r2SCAN predicts that O at the Au Σ11 (113) symmetric tilt GB with [1-10] tilt axis (fcc) (one impurity atom per 0.71 nm²) (remark: this method missed its lab check) has an energy change on moving the solute from an interstitial site in bulk Au to the most stable segregation site of -0.32 eV.